Simulation summary

compound; space group; functional; remark; energy of mixing from KAuS and KAuSe in the Pnma structure [meV/atom]
K2Au2SeS; Pmc21; HSE06; doubtful: it includes the strain energy of another functional's geometry; 0.285